First-principles data

At the RPBE on r2SCAN+rVV10 geometries level, one W atom on suspended single-layer 1H-MoS₂ containing one Mo vacancy (remark: the same calculation in r2SCAN+rVV10 missed its lab check) shows a binding energy at the global-minimum site with respect to the free atom, positive if bound of 14.47 eV and a relative energy of the deepest site (zero: adatom on pristine sheet) of -13.16 eV.

According to HSE06+rVV10 on r2SCAN+rVV10 geometries, isolated Sb atom on free-standing monolayer 1H-MoS₂ with one Re-for-Mo substitution (remark: the same calculation in r2SCAN+rVV10 missed its lab check; may not be converged; a lower state that displaces an atom of the sheet isn't counted) has a binding energy at the global-minimum site with respect to the free atom, positive if bound of 0.62 eV and a relative energy of the deepest site (zero: adatom on pristine sheet) of -0.31 eV.

According to RPBE on r2SCAN+rVV10 geometries, one Ir atom on free-standing monolayer h-BN with a single B vacancy, at 2% biaxial tension (remark: the same calculation in r2SCAN+rVV10 missed its lab check) has a binding energy at the global-minimum site with respect to the free atom, positive if bound of 8.49 eV, an energy of the transition state for crossing the sheet, with the free atom as zero of -6.58 eV, a relative energy of the deepest site (zero: adatom on pristine sheet) of -8.13 eV and a ΔETS for passing through the sheet (ref. adatom on pristine sheet) of -6.22 eV.

According to r2SCAN+rVV10, Pd adatom on a free-standing graphene monolayer with one missing C atom (remark: this method missed its lab check) has a binding energy at the global-minimum site with respect to the free atom, positive if bound of 5.66 eV, an energy of the transition state for crossing the sheet, with the free atom as zero of -2.36 eV, a lowest-energy-site energy with respect to bulk palladium of -1.22 eV, a ΔETS for passing through the sheet (ref. bulk Pd) of 2.08 eV, a relative energy of the deepest site (zero: adatom on pristine sheet) of -4.14 eV and a ΔETS for passing through the sheet (ref. adatom on pristine sheet) of -0.85 eV.

According to RPBE on r2SCAN+rVV10 geometries, single Ta atom on a freestanding h-BN monolayer with a tetravacancy made by removing one boron atom and its three nearest neighbours (remark: the same calculation in r2SCAN+rVV10 missed its lab check) has a binding energy at the global-minimum site with respect to the free atom, positive if bound of 3.38 eV, an energy of the transition state for crossing the sheet, with the free atom as zero of -3.34 eV, a relative energy of the deepest site (zero: adatom on pristine sheet) of -3.28 eV and a ΔETS for passing through the sheet (ref. adatom on pristine sheet) of -3.25 eV.

According to rev-vdW-DF2 on r2SCAN+rVV10 geometries, isolated Ag atom on free-standing monolayer 1H-MoS₂ with one Nb-for-Mo substitution (remark: the same calculation in r2SCAN+rVV10 missed its lab check) has a binding energy at the global-minimum site with respect to the free atom, positive if bound of 1.99 eV, an energy of the transition state for crossing the sheet, with the free atom as zero of 4.91 eV, a relative energy of the deepest site (zero: adatom on pristine sheet) of -1.28 eV and a ΔETS for passing through the sheet (ref. adatom on pristine sheet) of 5.62 eV.

According to RPBE on rescaled r2SCAN geometries, the B-S pair (interstitial B and S on Cu's site) in Cu in Fm-3m (108-site supercell, 4.05 Å apart, sharing 1 host neighbour, B beside 6 Cu) (remark: not checked against measurements; the lone B has another site of nearly the same energy) has an Eb (positive if bound) of 0.028 eV.

According to rev-vdW-DF2 on r2SCAN+rVV10 geometries, one Cs atom on suspended single-layer 1H-WS₂ containing one W vacancy (remark: the same calculation in r2SCAN+rVV10 missed its lab check) has a binding energy at the global-minimum site with respect to the free atom, positive if bound of 3.22 eV, an energy of the transition state for crossing the sheet, with the free atom as zero of 2.68 eV, a relative energy of the deepest site (zero: adatom on pristine sheet) of -1.84 eV and a ΔETS for passing through the sheet (ref. adatom on pristine sheet) of 4.06 eV.

According to PBEsol on rescaled r2SCAN geometries, the N-S pair (interstitial N and S off-centre on a vacant Al site) in Al in Fm-3m (108-site supercell, 3.40 Å apart, sharing no host neighbours, N beside 4 Al, S beside 3 Al) (remark: not checked against measurements; takes r2SCAN's k-mesh correction, which is too large for this functional; may include binding to the vacancy beside S) has an Eb (positive if bound) of -0.446 eV.

At the RPBE on r2SCAN+rVV10 geometries level, Fe single atom + 2 V_S (adjacent, both top layer) in free-standing 1H-WS₂ monolayer (remark: the same calculation in r2SCAN+rVV10 missed its lab check) shows a binding energy at the global-minimum site with respect to the free atom, positive if bound of 3.23 eV, an energy of the transition state for crossing the sheet, with the free atom as zero of 0.49 eV, a relative energy of the deepest site (zero: adatom on pristine sheet) of -2.01 eV and a ΔETS for passing through the sheet (ref. adatom on pristine sheet) of 1.70 eV.

According to RPBE on r2SCAN+rVV10 geometries, Pd single atom + 2 V_Se2 (adjacent columns) in free-standing 1H-WSe₂ monolayer (remark: the same calculation in r2SCAN+rVV10 missed its lab check) has a binding energy at the global-minimum site with respect to the free atom, positive if bound of 3.15 eV, an energy of the transition state for crossing the sheet, with the free atom as zero of -1.30 eV, a relative energy of the deepest site (zero: adatom on pristine sheet) of -1.98 eV and a ΔETS for passing through the sheet (ref. adatom on pristine sheet) of -0.14 eV.

According to HSE06+rVV10 on r2SCAN+rVV10 geometries, Sc adatom (single atom) on defect-free freestanding graphene (remark: the same calculation in r2SCAN+rVV10 missed its lab check) has a binding energy at the global-minimum site with respect to the free atom, positive if bound of 1.20 eV and an energy of the transition state for crossing the sheet, with the free atom as zero of 6.56 eV.

At the r2SCAN+rVV10 level, isolated Ta atom on free-standing monolayer 1H-MoS₂ with one Re-for-Mo substitution (remark: this method missed its lab check; a lower state that displaces an atom of the sheet isn't counted) shows a binding energy at the global-minimum site with respect to the free atom, positive if bound of 6.08 eV, a lowest-energy-site energy with respect to bulk tantalum of 2.23 eV and a relative energy of the deepest site (zero: adatom on pristine sheet) of -2.96 eV.

At the RPBE on r2SCAN+rVV10 geometries level, one Pt atom on free-standing pristine monolayer MoS₂ in the 1H phase, under 2% biaxial tension (remark: the same calculation in r2SCAN+rVV10 missed its lab check) shows a binding energy at the global-minimum site with respect to the free atom, positive if bound of 2.29 eV and an energy of the transition state for crossing the sheet, with the free atom as zero of 1.36 eV.

At the rev-vdW-DF2 on r2SCAN+rVV10 geometries level, W single atom on pristine 1T-phase HfSe₂ monolayer, free-standing (remark: the same calculation in r2SCAN+rVV10 missed its lab check; may not be converged) shows a binding energy at the global-minimum site with respect to the free atom, positive if bound of 4.92 eV and an energy of the transition state for crossing the sheet, with the free atom as zero of -3.56 eV.

At the r2SCAN+rVV10 level, Zn adatom on a free-standing graphene monolayer with one missing C atom (remark: this method missed its lab check) shows a binding energy at the global-minimum site with respect to the free atom, positive if bound of 1.60 eV, an energy of the transition state for crossing the sheet, with the free atom as zero of 0.03 eV, a lowest-energy-site energy with respect to bulk zinc of 0.08 eV, a ΔETS for passing through the sheet (ref. bulk Zn) of 1.71 eV, a relative energy of the deepest site (zero: adatom on pristine sheet) of -1.46 eV and a ΔETS for passing through the sheet (ref. adatom on pristine sheet) of 0.17 eV.

At the RPBE on r2SCAN+rVV10 geometries level, one Pb atom on suspended single-layer 1H-WS₂ containing one W vacancy (remark: the same calculation in r2SCAN+rVV10 missed its lab check) shows a binding energy at the global-minimum site with respect to the free atom, positive if bound of 2.67 eV, an energy of the transition state for crossing the sheet, with the free atom as zero of -0.84 eV, a relative energy of the deepest site (zero: adatom on pristine sheet) of -2.23 eV and a ΔETS for passing through the sheet (ref. adatom on pristine sheet) of -0.41 eV.

According to HSE06+rVV10 on r2SCAN+rVV10 geometries, Co adatom on freestanding perfect graphene, biaxially stretched by 2% (remark: the same calculation in r2SCAN+rVV10 missed its lab check) has a binding energy at the global-minimum site with respect to the free atom, positive if bound of 0.43 eV and an energy of the transition state for crossing the sheet, with the free atom as zero of 6.83 eV.

At the HSE06+rVV10 on r2SCAN+rVV10 geometries level, Ir single atom on pristine 1T-phase SnS₂ monolayer, free-standing (remark: the same calculation in r2SCAN+rVV10 missed its lab check) shows a binding energy at the global-minimum site with respect to the free atom, positive if bound of 5.38 eV and an energy of the transition state for crossing the sheet, with the free atom as zero of -3.68 eV.

According to RPBE on r2SCAN+rVV10 geometries, one Sb atom on free-standing pristine monolayer GaS (remark: the same calculation in r2SCAN+rVV10 missed its lab check) has a binding energy at the global-minimum site with respect to the free atom, positive if bound of -0.09 eV and an energy of the transition state for crossing the sheet, with the free atom as zero of 3.09 eV.

At the RPBE on r2SCAN+rVV10 geometries level, an isolated Sb atom on suspended graphene with a 555-777 reconstructed double vacancy (remark: the same calculation in r2SCAN+rVV10 missed its lab check) shows a binding energy at the global-minimum site with respect to the free atom, positive if bound of 0.26 eV, an energy of the transition state for crossing the sheet, with the free atom as zero of 5.83 eV, a relative energy of the deepest site (zero: adatom on pristine sheet) of -0.34 eV and a ΔETS for passing through the sheet (ref. adatom on pristine sheet) of 5.75 eV.

At the HSE06+rVV10 on r2SCAN+rVV10 geometries level, Sc single atom on pristine 1T-phase PtSe₂ monolayer, free-standing (remark: the same calculation in r2SCAN+rVV10 missed its lab check) shows a binding energy at the global-minimum site with respect to the free atom, positive if bound of 5.46 eV.

At the RPBE on rev-vdW-DF2 geometries level, single Cr adatom on a free-standing pristine 1H-NbS₂ monolayer (remark: the same calculation in r2SCAN+rVV10 missed its lab check) shows a binding energy at the global-minimum site with respect to the free atom, positive if bound of 3.27 eV and an energy of the transition state for crossing the sheet, with the free atom as zero of -0.41 eV.

According to r2SCAN+rVV10, Li single atom on pristine 1T-phase SnS₂ monolayer, free-standing (remark: this method missed its lab check) has a binding energy at the global-minimum site with respect to the free atom, positive if bound of 2.76 eV, an energy of the transition state for crossing the sheet, with the free atom as zero of 0.26 eV, a lowest-energy-site energy with respect to bulk lithium of -1.14 eV and a ΔETS for passing through the sheet (ref. bulk Li) of 1.88 eV.

At the r2SCAN+rVV10 level, Pt adatom on free-standing 1H-MoSe₂ monolayer with a MoSe_3 vacancy cut from the upper face, one Mo removed with three of its Se neighbours (remark: this method missed its lab check) shows a binding energy at the global-minimum site with respect to the free atom, positive if bound of 6.69 eV, a lowest-energy-site energy with respect to bulk platinum of -0.58 eV and a relative energy of the deepest site (zero: adatom on pristine sheet) of -3.71 eV.

According to HSE06+rVV10 on r2SCAN+rVV10 geometries, one Sn atom on free-standing graphene with a hexavacancy (one ring removed) (remark: the same calculation in r2SCAN+rVV10 missed its lab check) has a binding energy at the global-minimum site with respect to the free atom, positive if bound of 6.25 eV and a relative energy of the deepest site (zero: adatom on pristine sheet) of -5.79 eV.

At the r2SCAN+rVV10 level, one Ni atom on free-standing monolayer 1T-HfSe2 with two Se vacancies, one in each face and as close as they can be (remark: this method missed its lab check; the empty opening is metastable) shows a binding energy at the global-minimum site with respect to the free atom, positive if bound of 5.38 eV, an energy of the transition state for crossing the sheet, with the free atom as zero of -4.18 eV, a lowest-energy-site energy with respect to bulk nickel of -0.53 eV, a ΔETS for passing through the sheet (ref. bulk Ni) of 0.66 eV, a relative energy of the deepest site (zero: adatom on pristine sheet) of -1.37 eV and a ΔETS for passing through the sheet (ref. adatom on pristine sheet) of -0.18 eV.

According to rev-vdW-DF2 on r2SCAN+rVV10 geometries, one Br atom on free-standing monolayer h-BN with a single B vacancy (remark: barely checked against measurements) has an adsorption energy E_ads at the most favourable site (referenced to the free atom, positive means bound) of 2.27 eV, an energy relative to ½ Br2 (at its deepest site) of -1.03 eV and an energy relative to an adatom on the pristine sheet (at its deepest site) of -1.68 eV.

According to RPBE on r2SCAN+rVV10 geometries, one K atom on free-standing monolayer 1H-MoSe2 with two neighbouring empty Se columns (remark: the same calculation in r2SCAN+rVV10 missed its lab check) has a binding energy at the global-minimum site with respect to the free atom, positive if bound of 2.25 eV, an energy of the transition state for crossing the sheet, with the free atom as zero of -0.06 eV, a relative energy of the deepest site (zero: adatom on pristine sheet) of -1.38 eV and a ΔETS for passing through the sheet (ref. adatom on pristine sheet) of 0.81 eV.

According to HSE06+rVV10 on r2SCAN+rVV10 geometries, W single atom on pristine 1T-phase PtSe₂ monolayer, free-standing (remark: the same calculation in r2SCAN+rVV10 missed its lab check; may not be converged) has a binding energy at the global-minimum site with respect to the free atom, positive if bound of 5.36 eV and an energy of the transition state for crossing the sheet, with the free atom as zero of -4.45 eV.

According to r2SCAN+rVV10, one Ir atom on free-standing monolayer 1H-WS2 with a vacancy of one W and three of its S neighbours (cut from the upper face) (remark: this method missed its lab check) has a binding energy at the global-minimum site with respect to the free atom, positive if bound of 8.26 eV, a lowest-energy-site energy with respect to bulk iridium of -0.68 eV and a relative energy of the deepest site (zero: adatom on pristine sheet) of -5.45 eV.

At the rev-vdW-DF2 on r2SCAN+rVV10 geometries level, one Cd atom on suspended single-layer 1H-MoSe₂ containing one Mo vacancy (remark: the same calculation in r2SCAN+rVV10 missed its lab check) shows a binding energy at the global-minimum site with respect to the free atom, positive if bound of 1.73 eV and a relative energy of the deepest site (zero: adatom on pristine sheet) of -1.56 eV.